First-principles data

We ran r2SCAN meta-GGA on tetragonal BTa₄Zn in P4/mcc and found that its ΔEf is -0.35 eV/atom.
When LiMgPdSb in F-43m is calculated with DFT (PBEsol), the ΔEf is -0.60 eV/atom.
We ran r2SCAN meta-GGA on Sc5Se6 in C2/m (no spin) and found that its ΔEf is -1.92 eV/atom.
When Ho4Ge3Si in Pmm2 is calculated with r2SCAN meta-GGA, the ΔEf is -0.95 eV/atom.
When monoclinic CuSb₂U in P2₁/m is calculated with r²SCAN+rVV10, the ΔEf is -0.44 eV/atom.
When trigonal GaMg₇ in P3̄m1 (no spin) is calculated with r2SCAN meta-GGA, the ΔEf is -0.03 eV/atom.
When monoclinic BGdO₃ in C2/c is calculated with r2SCAN meta-GGA, the ΔEf is -3.31 eV/atom.
We ran r²SCAN+rVV10 on rhombohedral As₂Bi₄S₃ in R3̄m and found that its ΔEf is -0.21 eV/atom.
We ran r2SCAN meta-GGA on tetragonal MnNi₂ in P4/mmm and found that its ΔEf is -0.21 eV/atom.
When tetragonal Nb₄Si₃V in I4/mcm is calculated with r2SCAN meta-GGA, the ΔEf is -0.74 eV/atom.
When triclinic CsSbSe₂ in P1̄ is calculated with r²SCAN+rVV10, the ΔEf is -0.85 eV/atom.
We ran DFT (PBEsol) on tetragonal In₂Mg₆N in P4/mmm and found that its ΔEf is -0.27 eV/atom.
We ran r2SCAN meta-GGA on orthorhombic Ir₅Rh in Cmmm and found that its ΔEf is -0.01 eV/atom.
When triclinic Na₂Ni(CN)₄·3H₂O in P1̄ is calculated with r2SCAN meta-GGA, the ΔEf is -0.55 eV/atom.
We ran r2SCAN meta-GGA on LiNb5O8 in P21/c and found that its ΔEf is -2.47 eV/atom.
We ran r²SCAN+rVV10 on tetragonal Hf₅Pt in P4/mmm and found that its ΔEf is -0.34 eV/atom.
When monoclinic BaBr₆Sn₂ in P2₁/c is calculated with HSE06+D3, the ΔEf is -1.39 eV/atom.
We ran r²SCAN0 on triclinic Ba₃KMg₈O₃₂P₈ in P1̄ and found that its ΔEf is -2.88 eV/atom.
When cubic NbO in Pm3̄m is calculated with r2SCAN meta-GGA, the ΔEf is -2.22 eV/atom. Experiment gives it a formation enthalpy of -418.2 kJ/mol (298 K).
When rhombohedral Mg₃O₆Te in R3̄ is calculated with r²SCAN+rVV10, the ΔEf is -2.39 eV/atom.
We ran r2SCAN meta-GGA on Pr2Cu2Cd in C2/m and found that its ΔEf is -0.26 eV/atom.
We ran r2SCAN meta-GGA on tetragonal Al₂CuLiTe₄ in I4̄ and found that its ΔEf is -0.63 eV/atom.
When triclinic K₂SnTe₃ in P1̄ is calculated with r²SCAN+rVV10, the ΔEf is -0.80 eV/atom.
We ran r2SCAN meta-GGA on Sr2Sc2Ge2O in I4/mmm and found that its ΔEf is -1.60 eV/atom.
When Sc4Mg3Zn in P4/mmm is calculated with r2SCAN meta-GGA, the ΔEf is -0.12 eV/atom.
We ran r²SCAN+rVV10 on SrLaPd in Cmcm and found that its ΔEf is -0.51 eV/atom.
When CaY2O4 in Cmcm is calculated with r2SCAN meta-GGA, the ΔEf is -3.61 eV/atom.
When cubic AgNSc₃ in Pm3̄m is calculated with r2SCAN meta-GGA, the ΔEf is -1.00 eV/atom.
When Sc6Mg3O in R-3m is calculated with r2SCAN meta-GGA, the ΔEf is -0.60 eV/atom.
We ran r2SCAN meta-GGA on Sc5Ge4 in Pnma and found that its ΔEf is -0.93 eV/atom.
When monoclinic GeO₆Si₂ in C2/c is calculated with DFT (PBEsol), the ΔEf is -2.44 eV/atom.
When monoclinic BiSeTe in C2/m is calculated with r2SCAN meta-GGA, the ΔEf is -0.28 eV/atom.